DFT results

Compound  System  Functional  Al-As Wiberg bond order (bond to the leaving group)  IAO net charge q(Al) of the central atom [e]  Leaving-arsenic IAO charge [e]
the second intermediate in the aqueous cleavage of the Al-As bond of AlCl2(H2O)-AsH2 (a cluster model of AlAs) by HCl  3 further explicit waters, etchant at 1 mol/L, its parts already together, a path on which the metal first binds the new group; at this point: with the bond whole and a new group other than water on the metal  ωB97M-V/SMD//B3LYP-D4  0.45  0.97  0.29